First-principles data

* Al₃Sc₇ (Immm, #71): r2SCAN meta-GGA states at the Fermi level 0.83 per eV per atom
* Co₂CrMn (P4/mmm, #123): r2SCAN meta-GGA mean interband ε2 from 800 to 2500 nm 42
* CdCo₂F₈Mg (Cmmm, #65): HSE06 hybrid DFT theoretical least direct gap 4.54 eV
* FeNb₂O₆ (P2₁/c, #14): r²SCAN+U mean Bader charge (Fe) 1.54 e, mean Bader charge (Nb) 2.85 e, mean Bader charge (O) -1.21 e
* PuBr3-type Cl₃Dy: r²SCAN+rVV10 hole mass (along c) 0.52 m_e, hole mass (along b) 3.8 m_e, hole mass (along a) 4.8 m_e
* Ga₂Mg₃PtY₃ (P6̄2m, #189): r2SCAN meta-GGA interband ε2 (3 eV) 7.2, interband ε2 (5 eV) 8.1
* Cl₈Fe₂Sn (C2/m, #12): r²SCAN+U+rVV10 electron mass (at 2° from c) 4.1 m_e, electron mass (along b) 33 m_e
* Ca₈Fe₃N₈ (C2/m, #12): r2SCAN meta-GGA net magnetic moment 0.11 μB per atom
* C₈H₁₃F₂N₃O₃S (P2₁, #4): HSE06 hybrid DFT theoretical least direct gap 4.12 eV, theoretical band gap with spin-orbit coupling 4.12 eV
* Ag₃Sb₄Sc₃ (I4̄3d, #220): r2SCAN meta-GGA nearest neighbours (Ag–Sb) 2.73 Å, nearest neighbours (Sc–Ag) 2.96 Å
* BaF₄Mn (I4/mcm, #140): r²SCAN+U largest spin moment within a sphere 4.17 μB, mean spin splitting in the top 1 eV of filled states 0.060 eV, mean spin splitting in the bottom 1 eV of empty states 0.077 eV, best other order less best altermagnet -0.1 meV per magnetic atom [observed: BaF4Mn (phase not stated): ordered moment = 4.8 μB (for Mn, 4.7 K)]
* Ni₃ScSi₂ (P6/mmm, #191): r2SCAN meta-GGA shear modulus 101 GPa, Young's modulus 255 GPa, Poisson ratio 0.26, density 5.97 g/cm³, hydrostatic bulk modulus 174 GPa, universal anisotropy index 0.09
* CuGa₅Y (P4/mmm, #123): r2SCAN meta-GGA unscreened plasma energy of free electrons 6.47 eV, least unscreened plasma energy over polarisations 5.72 eV, lowest plasmon 14.15 eV, plasmonic quality −ε1/ε2 at 633 nm 0.34, sunlight absorbed by an opaque piece 27 %, daylight through a 10 nm film 13 %
* C₅H₁₀ (P2₁/c, #14): HSE06 hybrid DFT theoretical band gap 8.20 eV
* Na₂(HPO₃F)₂·5H₂O (C2/c, #15): r²SCAN+rVV10 bulk modulus 24 GPa
* C₆H₆BBrO₂ (P1̄, #2): r²SCAN+rVV10 quadrupole coupling size (Br) 536 MHz, highest NQR line (Br) 268 MHz
* AuCaGe (Imm2, #44): r2SCAN meta-GGA field gradient Vzz (Ge) 7.63 ×10²¹ V/m², field gradient's asymmetry (Ge) 0.05, quadrupole coupling size (Ge) 36.2 MHz, highest NQR line (Ge) 6.03 MHz
* As₂CsO₈Pa (P3̄m1, #164): r2SCAN meta-GGA field gradient Vzz (As) -13.0 ×10²¹ V/m², field gradient's asymmetry (As) 0.00, quadrupole coupling size (As) 97.7 MHz, highest NQR line (As) 48.8 MHz
* Ga₅In (P4/mmm, #123): r2SCAN meta-GGA electrons per atom (filled shells, Ga 4p) 1.8, band centre from the Fermi level (filled shells, Ga 4p) -4.31 eV
* Cs₂O₁₂Pu₃Ru (C2/m, #12): r²SCAN shifted to the HSE06 gap refractive index at long wavelengths 2.40, electronic permittivity 5.74, refractive index at 589 nm 2.83, birefringence at long wavelengths 0.130, birefringence at 589 nm 0.307, onset of direct absorption at 1 per μm 2.03 eV
* Ag₃AsO₄ (P4̄3n, #218): r2SCAN meta-GGA mean Bader basin volume (Ag) 18.8 Å³, mean Bader basin volume (As) 7.7 Å³, mean Bader basin volume (O) 12.9 Å³
* CaH₄MgNi (P2₁3, #198): r2SCAN meta-GGA shear modulus 32.6 GPa, Young's modulus 80.6 GPa, Poisson ratio 0.24, density 2.81 g/cm³, hydrostatic bulk modulus 50.9 GPa, universal anisotropy index 0.01
* Br₉Cs₃Tl₂ (P3̄m1, #164): r²SCAN+rVV10 mean Bader basin volume (Cs) 38.6 Å³, mean Bader basin volume (Tl) 19.6 Å³, mean Bader basin volume (Br) 37.4 Å³
* Cr₅S₈Sn (Cm, #8): r2SCAN meta-GGA nearest neighbours (Cr–S) 2.34 Å, nearest neighbours (Sn–S) 2.72 Å